1. titanium disilicide (TiSi₂) in Cmcm, no. 63, Fᵢ migration, direction of minimum diffusion coefficient: [010]: r2SCAN + harmonic transition-state theory (remark: not checked against measurements; most of the impurity would be trapped at vacancies, so a measured diffusivity would be lower) common logarithm of the diffusion constant in m² s⁻¹ at 100 °C -15.5, common logarithm of the diffusion constant in m² s⁻¹ at 400 °C -11.2, common logarithm of the diffusion constant in m² s⁻¹ at 800 °C -9.2, apparent activation energy of the diffusion coefficient at 400 °C 0.72 eV, log10 D_0 (D_0 in m²/s, T = 400 °C) -5.8